Simulation summary

formula; symmetry; case; method; remark; computed band gap [eV]
trigonal ordered Sr0.5Ca0.5AgAs; P-3m1; (11-20) facet, 11.1 Å thick film; DFT-HSE06; -; 0.52
monoclinic Sn5S6; C2/m; (010) facet, 11.2 Å thick film; HISS; -; 1.33
monoclinic Pd2Au3In2; C2/m; (001) facet, 13.2 Å thick film; vdW-DF-C09; -; 0.00
MgFe2; P63/mmc; (10-10) surface, 4.1 Å film; PBEsol+DMFT; -; 0.00
tetragonal MgYAgAu; I4/mmm; -; DFT-HSE06; -; 0.00
half-Heusler MgPdSb; -; (110) facet, 6.6 Å thick film; rMGGAC; -; 0.00
hexagonal Zr6SnBi2; P-62m; (10-10) facet, 6.7 Å thick film; DFT-HSE06; -; 0.00
tetragonal LaAuZn2In; I-4m2; -; TASK; -; 0.00
tetragonal ordered Ba0.5Ca0.5Te; P4/mmm; -; DFT-r2SCAN; -; 1.96
tetragonal TaFe4Al3; P4/mmm; (110) facet, 8.3 Å thick film; DFT-r2SCAN; -; 0.00
tetragonal VMoFe2; P4/mmm; (110) facet, 3.9 Å thick film; SCAN+rVV10; doubtful; 0.00
monoclinic CoIrGeSi3; Cm; -; SOGGA; -; 0.00